Computed values

Within DD-PBE0 on HSE06 geometries, chlorine at the oxygen position paired with strontium at the zirconium position in baddeleyite (zirconium(IV) oxide) (charge -2, spin 1/2, on the O site with 3 Zr at a mean 2.09 Å, about C1 symmetry, nucleus: Zr with 7 O at 2.06 to 2.30 Å, 3.09 Å from the atom with the most spin) (remark: not checked against measurements) is found to have a quadrupole interaction constant eQV_zz/h for zirconium-91 of 14.7 MHz.
the aqueous cleavage of the Si-O bond of Si-OH at a corner of the cube Si8O12, whose other corners bear H (a cluster model of SiO2) by HF (associative pathway, 3 additional explicit waters, etchant concentration 1 mol/L) was studied in LC-ωPBE-D3(BJ)/SMD//B3LYP-D4 (remark: this method missed its lab check), where its Gibbs energy change ΔG for forming the prereaction complex from the separated reactants at 25 °C equals 22.6 kJ/mol, its Gibbs free energy of the first transition state (Si-F bond formation and 2 H transfers) relative to the separated reactants at 25 °C equals 59.6 kJ/mol, its relative Gibbs energy of intermediate 1 (adduct, 25 °C, separated reactants = 0) equals 55.8 kJ/mol, its G$_{rel}$ of the 2nd TS (2 H transfers, T = 25 °C, zero at isolated reactants) equals 62.9 kJ/mol and its G(INT2, adduct) − G(separated reactants) at 25 °C equals 49.5 kJ/mol.
Within r2SCAN ΔSCF on r2SCAN+rVV10 geometries, an O atom (in ClMoO2; bonded to Mo, and to Zn of the surface) of reacted MoO2Cl2 (split into ClMoO2 (on O and Zn) and Cl (on Zn)) on bare wurtzite ZnO(10-10) (coverage 0.75 per nm²) (remark: not checked against measurements; other products may be lower) is found to have an O 1s core-electron binding energy shift (ΔCEBE) relative to O bound to Mo in an isolated MoO$_{2}$Cl$_{2}$ molecule of -2.84 eV, an initial-state contribution to the oxygen 1s chemical shift from oxygen bonded to molybdenum in MoO$_{2}$Cl$_{2}$ vapour of -1.35 eV and an electronic relaxation part of the oxygen 1s XPS shift, referenced to O attached to Mo in MoO$_{2}$Cl$_{2}$ vapour of -1.49 eV.
vacancy-compensated, anion-doped Pca2₁ HfO$_{2}$ with C on 1.56% of anion sites and 1.56% of O sites empty (uniform P → −P switching, polar ↔ spacer layer conversion, unstressed Hf$_{32}$CO$_{62}$ cell) was studied in PBEsol (remark: not checked against measurements; another path to the same state is lower), where its ferroelectric switching barrier equals 92.0 meV per formula unit.
Within HSE06, Si on As's site next to a vacancy of Ga in zinc-blende GaAs in F-43m (net spin 0 μB at charge -2 and 1 μB at charge -3) (remark: the pair isn't bound at some charges; such values missed their lab check) is found to have an emission FWHM at 0 K for hole capture in charge state -3 of 0.11 eV.
Within r2SCAN+rVV10//rev-vdW-DF2, the reaction Ti(N(CH3)2)2Cl2* → Ti(N(CH3)2)2Cl* + Cl* on Si-terminated C54-TiSi2(111) precovered with 3.7 N(CH3)2 per nm² (supercell area of 1.36 nm²) (remark: the same calculation in rev-vdW-DF2 missed its lab check on clean surfaces' barriers; the saddle has no imaginary mode on a rigid slab; the surface itself rearranges; the layer rearranges into a higher form than its reference, and a lower one may exist) is found to have an activation energy from the adsorbed reactant of 1.87 eV and an energy of the activated complex relative to the reactant in the gas phase of 1.34 eV.
the dissociation of adsorbed CH$_{3}$CH(CH$_{3}$)OH into CH$_{3}$CH(CH$_{2}$)OH* and H* on Ru(0001) bearing 1.3 1,5-cyclooctadiene per nm² (1.59 nm² cell, cod: 1,5-cyclooctadiene) was studied in harmonic transition-state theory on optB88-vdW//rev-vdW-DF2 (remark: the same calculation in rev-vdW-DF2 missed its lab check on clean surfaces' barriers; may be too fast, as any rise to the separated fragments isn't counted), where its base-10 logarithm of the forward reaction rate constant in s⁻¹ at 200 °C equals 4.7, its base-10 logarithm of the forward reaction rate constant in s⁻¹ at 300 °C equals 6.0 and its base-10 logarithm of the forward reaction rate constant in s⁻¹ at 400 °C equals 6.9.
An ordered monolayer of the carboxylic acid C8H8O2 (R-COOH → RCOO* + ½ H2, R = benzyl) on pristine Cu(100) was studied in r2SCAN+rVV10 on rev-vdW-DF2 geometries (remark: this kind of calculation missed its lab check), where its packing density with the lowest energy per molecule among 3.94, 4.51 and 5.26 equals 3.94 molecules/nm².
the reaction Rh(EtCp)(cod)* → Rh(cod)* + (EtCp)* on Rh(111) precovered with 1.3 (EtCp) per nm² (1.57 nm² cell, cod: 1,5-cyclooctadiene) was studied in harmonic transition-state theory on optB88-vdW//rev-vdW-DF2 (remark: the same calculation in rev-vdW-DF2 missed its lab check on clean surfaces' barriers; the path may rise further; any barrier to entering the layer is left out; only an estimate, as no saddle converged; may be too fast, as any rise to the separated fragments isn't counted), where its log10 of the reactive sticking coefficient at 300 °C, neglecting site blocking by the layer equals -0.8.
A surface Al atom (bonded to 4 N, and to W of the adsorbate; 1.1 Å below the adsorbate-free surface's top heavy atom) beside reacted W(NtBu)2(NMe2)2 (split into C10H24N3W (on Al and N) and C2H6N (on Al)) on clean (10$\bar{1}$0)-oriented AlN surface (adsorbate coverage of 0.59 per nm²) was studied in HSE06 ΔSCF on r2SCAN+rVV10 geometries (remark: its lab check passed, but had no case like this; its calibration, in a metal, may not carry over; other products may be lower), where its Al 2p3/2 BE (vs. E$_{vac}$ of the adsorbate-free surface, one-point calibration to experiment) equals 77.56 eV.
An In atom (bonded to 6 O; 2.76 Å from the defect) at an O vacancy holding two H (charge +2; as one H on metal and a hydroxyl; the missing O was bonded to 2 In and 1 Zn; nearest metals Zn at 1.8 Å, In at 2.2 Å, In at 2.5 Å, In at 3.4 Å and In at 3.4 Å) in a-InZnO (In:Zn = 5:1) was studied in r2SCAN (remark: not checked against measurements; a learned potential made the glass; without the cell's charged background, about 0.2 eV higher per unit of positive charge; with the core hole its sign may differ), where its initial-state contribution to the In 1s binding energy shift from the average over In atoms in the defect-free film equals -0.50 eV and its defect-induced initial-state shift in the In 1s binding energy of the same atom equals 0.17 eV.
Within HSE06, gallium at the silicon position paired with a silicon vacancy in zinc blende SiGe in F$\bar{4}$3m (an ordered alloy, charge 0, spin 1/2, about C1 symmetry, nucleus: Si with 4 Ge at 2.39 to 2.41 Å, 2.4 Å from the atom with the most spin) (remark: the isotropic part lacks core polarization) is found to have a smallest-magnitude principal value of the ²⁹Si hyperfine tensor of -2.88 MHz, a middle principal silicon-29 HFC value by magnitude of -5.19 MHz and a ²⁹Si principal hyperfine coupling constant of largest magnitude of -17.7 MHz.
Within r2SCAN, silver at the aluminum position in cubic Ga$_{3}$AlP$_{4}$ in P$\bar{4}$3m (chemically ordered alloy) (remark: this charge state isn't settled) is found to have a nearest-neighbor Ag-P distance (charge state 0) of 2.42 Å and a magnitude of the Ag displacement from its lattice site for defect charge 0 of 0.09 Å.
An H atom (neighbours In at 1.95 Å (which has 4 O), In at 2.02 Å (4 O); nearest O at 2.72 and 2.80 Å) at an O vacancy holding one H (charge +1; as H on metal; the missing O was bonded to 4 In; nearest metals In at 2.1 Å, In at 2.1 Å, In at 2.5 Å, In at 2.9 Å and Zn at 3.7 Å) in amorphous In-Ga-Zn oxide (In:Ga:Zn = 10:1:1) was studied in LAK on r2SCAN geometries (remark: such values missed their lab check, which had only other elements; a learned potential made the glass), where its ²H C_Q equals 0.042 MHz and its asymmetry parameter of the nuclear quadrupole interaction equals 0.52.
Within HSE06-D3(BJ)//r2SCAN+rVV10, the reaction O-H* + Nb(OEt)5 → O-Nb(OEt)4* + EtOH (first ligand exchange) on hydroxylated α-cristobalite SiO$_{2}$(101) (single silanols, 4.9 OH/nm²) (cell area 1.63 nm²) (remark: r2SCAN+rVV10 missed its lab check on barriers) is found to have an E$_{act}$ (adsorbed reactants → TS) of 0.03 eV, an E(TS) − E(separated reactants) of -1.52 eV, a ΔE‡_rev (adsorbed products → TS) of 0.43 eV and a maximum rise in energy from any state to a later one on the full reaction and desorption profile of 0.88 eV.
Within one-shot HSE06 on r2SCAN+rVV10 orbitals and geometries, a free-standing (001) film of 6 cation layers cut from θ (C2/m) Al2O3 (indexed on a 11.8 × 2.9 × 5.6 Å cell, 2×1 cell, with 1 NH3 taken up on each face per 34 Å² cell) (remark: not checked against measurements) is found to have an integral adsorption energy per NH$_{3}$, starting from the uncovered film (negative for exothermic uptake) of -1.558 eV.
Within optB88-vdW on rescaled r2SCAN+rVV10 geometries, mode I cleavage on (10$\bar{1}$0) in trigonal hafnium(IV) selenide in P$\bar{3}$m1 (1T, cut between planes spaced 1.08 Å apart, Se on both fracture faces) (remark: not checked against measurements) is found to have a Griffith work of fracture after relaxation in a 1×1 in-plane cell (both fracture surfaces together) of 1.371 J m-2, a sum of the unrelaxed surface energies of the two cleavage faces (γ$_{1}$ + γ$_{2}$) of 1.90 J m-2 and a maximum cohesive stress σ$_{max}$ for rigid separation, estimated at the r2SCAN+rVV10 peak position of 12.4 GPa.
the reaction SiH4* + Cl* → SiH3* + HCl* on Si-terminated Mo3Si(110) precovered with 8.9 Cl per nm² (1.35 nm² cell) was studied in harmonic transition-state theory on rev-vdW-DF2 (remark: this method missed its lab check on clean surfaces' barriers; the layer rearranges into a higher form than its reference, and a lower one may exist), where its log10(k$_{f}$/s⁻¹) at 200 °C, per site at unit coverages equals -10.5, its log10(k$_{f}$/s⁻¹) at 300 °C, per site at unit coverages equals -6.9, its log10(k$_{f}$/s⁻¹) at 400 °C, per site at unit coverages equals -4.4 and its log10 of the site-normalized backward rate constant in s⁻¹ at unit coverages, 300 °C equals -2.2.
gaseous ZnMe(CH2SiMe3) (name: methyl(trimethylsilylmethyl)zinc) was studied in binary-encounter-Bethe (BEB) theory on G0W0 levels//ωB97X-D3(BJ) (remark: not checked against measurements), where its 10 eV total electron ionisation (EI) cross-section equals 0.144 Å², its 12 eV total electron ionisation (EI) cross-section equals 0.972 Å², its 15 eV total electron ionisation (EI) cross-section equals 3.36 Å², its 20 eV total electron ionisation (EI) cross-section equals 8.59 Å², its 30 eV total electron ionisation (EI) cross-section equals 15.9 Å² and its 50 eV total electron ionisation (EI) cross-section equals 21.5 Å².
A Zn atom (with a share of the trapped electrons; neighbours O at 1.99, 2.00 and 2.44 Å; nearest metal Zn at 2.41 Å; 1.46 Å from the defect) at an O vacancy with one H 2.9 Å away (charge -1; as H on metal; the missing O was bonded to 1 In and 3 Zn; the metals nearest to the vacant site are Zn at 1.5 Å, Zn at 1.6 Å, Zn at 1.9 Å, In at 2.7 Å and In at 2.9 Å) in a-InZnO (In:Zn = 1:2) was studied in LAK ΔSCF on r2SCAN geometries (remark: not checked against measurements; a learned potential made the glass; metals trap two of the electrons, and in HSE06 such forms are almost never as stable as charge +1; without the cell's charged background, about 0.2 eV higher per unit of positive charge), where its core-electron binding energy shift ΔCEBE of Zn 2p from the Zn mean in the defect-free film equals 0.78 eV.
Within HISS, S_O near the amorphous HfO$_{2}$/MoS$_{2}$ monolayer heterointerface (0.9 Å into the amorphous HfO2 from interface 2, at a site bonded to 3 Hf, Fermi level at the VBM of monolayer MoS2, against orthorhombic S8 and O2 molecules) (remark: one site in one model; includes a wider rearrangement of the stack; not converged with the cell's size; an unsure charge correction; not checked against measurements) is found to have an E^f (q = +6) of -7.01 eV.
Within r2SCAN + one-dimensional multiphonon theory with HSE06 coupling, fluorine at the oxygen position paired with a gallium vacancy in monoclinic gallium sesquioxide (Ga site with 4 O neighbours at a mean 1.84 Å and O site with 3 Ga neighbours at a mean 1.91 Å, magnetic moment 1 μ_B at q = -1 and 0 μ_B at q = -2, metastable configuration at q = -2) (remark: the host also self-traps holes; from an extrapolated curve; other routes probably dominate; such values missed their lab check badly, and real capture can be far faster) is found to have a hole-capture cross section of the -2 charge state at 300 K, direct multiphonon process of 3e-15 cm².
An O atom (bonded to 1 Ga and 2 Zn at 1.81 to 2.00 Å) in a-GaZnO (Ga:Zn = 1:2) (quenched structure 5, no defects) was studied in r2SCAN with semicore states (remark: such values missed their lab check; a learned potential made the glass; the sign means little, as η is near 1), where its C_Q(¹⁷O) equals -4.84 MHz.
the I-transfer step SiIOC(CH$_{3}$)(CHC(CH$_{3}$)(O))* → SiOC(CH$_{3}$)(CHC(CH$_{3}$)(O))* + I* on the Ni/Si-terminated NiSi(010) surface (axes b < a < c) was studied in rev-vdW-DF2 (remark: the saddle has no imaginary mode on a rigid slab), where its transition-state Si–I bond length for the bond being broken equals 3.33 Å, its total net Bader charge of the adsorbed species in the TS geometry equals -1.44 e and its zero-point vibrational energy correction to the forward reaction barrier equals -0.02 eV.
Within HSE06+rVV10 on r2SCAN+rVV10 geometries, one Ca atom on a free-standing pristine MoSe$_{2}$ monolayer with the trigonal prismatic 1H structure (remark: not checked against measurements; assumes that the spin changes freely) is found to have a penetration barrier through the sheet from the landing site of 3.66 eV.
Within transition-state theory on RPBE//r2SCAN+rVV10, the etch step (*Si)2SiBr2 + HCl(g) → (*Si)SiBr2Cl + *SiH (HCl breaking the Si-Si back bond; once the site has reacted with 1 Br2) on Br-terminated Si(100)-(2×1) (one Br per dimer atom) (cell area 1.18 nm²) (remark: r2SCAN+rVV10 missed its lab check on barriers; a barrierless path may exist; a lower path may exist; includes the strain of a crowded layer; one ligand starts as a bridge to another atom) is found to have a decadic logarithm of the barrier-crossing frequency per vacant site in s⁻¹ from the gas at 1 Torr and 25 °C of -41.9, a decadic logarithm of the barrier-crossing frequency per vacant site in s⁻¹ from the gas at 1 Torr and 250 °C of -22.9 and a decadic logarithm of the barrier-crossing frequency per vacant site in s⁻¹ from the gas at 1 Torr and 600 °C of -12.7.
Within harmonic transition-state theory on RPBE//rev-vdW-DF2, the CH$_{3}$C(O)O* + O* → CH$_{2}$C(O)O* + OH* step on the (100) surface of Ir (remark: the barrier may be too low, as DFT didn't follow the whole path; a lower minimum lies just before the saddle) is found to have a log10(k$_{f}$/s⁻¹) at 200 °C, per site at unit coverages of -2.5, a log10(k$_{f}$/s⁻¹) at 300 °C, per site at unit coverages of 0.0 and a log10(k$_{f}$/s⁻¹) at 400 °C, per site at unit coverages of 1.7.
A Ga atom (bonded to 4 O; 3.73 Å from the defect) at interstitial H (charge +1; as a hydroxyl; nearest metals Ga at 2.2 Å, Zn at 2.4 Å, Zn at 2.4 Å, Zn at 2.5 Å and In at 2.7 Å) in amorphous InGaZnO4 (cooled at 3 K/ps) was studied in HSE06 on r2SCAN geometries (remark: such values missed their lab check; a learned potential made the glass), where its ⁷¹Ga quadrupole coupling C_Q (eQV_zz/h) equals -11.3 MHz.
Within r2SCAN+rVV10, a surface O atom (bonded to 3 Hf, and to Al of the adsorbate; 2.5 Å below the adsorbate-free surface's top heavy atom) beside intact adsorbed AlHMe2 on amorphous HfO2 with 6.7 OH per nm² (coverage 0.84 per nm²) (remark: one small patch, and a learned potential made the glass) is found to have a shortest O–Hf bond length of 2.21 Å, a max. O-Hf bond distance of 2.32 Å and an oxygen–aluminum bond distance to the adsorbate of 1.84 Å.
An O atom (neighbours Ga at 1.85 Å (which has 4 O), In at 2.21 Å (5 O), In at 2.28 Å (6 O), In at 2.32 Å (6 O)) in amorphous mixed oxide of indium, gallium and zinc in the atomic proportions 3:2:1 (defect-free, melt-quenched sample 2, broadened by 1 eV, energy scale aligned to the experimental peak of ZnO) was studied in r2SCAN with half a core hole (remark: not checked against measurements; a learned potential made the glass), where its oxygen K-edge photoabsorption cross section at peak 1 of 2 equals 0.97 Mb and its maximum cross-section σ$_{max}$ of O K-edge absorption peak 2 of 2 equals 1.34 Mb.
Within TASK on r2SCAN+rVV10 geometries, a T-phase (P4mm) PbTiO$_{3}$ (001) layer between two grounded Pt (001) contacts (17 cation planes thick, ending in TiO2, fcc Pt strained to fit the film, abrupt single-domain model, with Al in place of all the outermost cations at its top interface, polarized toward the top interface, reached by spontaneous reversal from the opposite polarity) (remark: the same calculation in HSE06 missed its lab check; carriers spilled into the film in r2SCAN+rVV10, so barriers and fields reflect a pinned band edge, not the interface) is found to have an electron barrier height for polarization directed away from the interface of 0.90 eV, an electron injection barrier at the electrode to which the polarization points of -0.04 eV, a hole injection barrier at the electrode from which the polarization points away of 1.61 eV and a Φ$_{p}$ (P pointing toward the interface) of 2.55 eV.
An O atom (in a molecule with no bond to the surface; bonded to C; accepting an H bond from N, accepting an H bond from O) of intact adsorbed 2,2,6,6-tetramethyl-3,5-heptanedione (enol) on NH$_{2}$- and NH-covered beta-phase Si$_{3}$N$_{4}$(0001) (6.0 and 6.0 per nm², respectively) (adsorbate coverage of 0.67 per nm²) was studied in PBEsol ΔSCF on r2SCAN+rVV10 geometries (remark: its lab check passed, but had no case like this; less sure, as electrons probably drifted into a level that the hole pulls down), where its O 1s BE (vs. E$_{vac}$ of the adsorbate-free surface, one-point calibration to experiment) equals 536.39 eV.